Simulation summary

YSc2S3 [P-3m1] was studied in LAK, where its density of states within about 0.2 eV of the Fermi energy equals 0.484 states/eV per atom.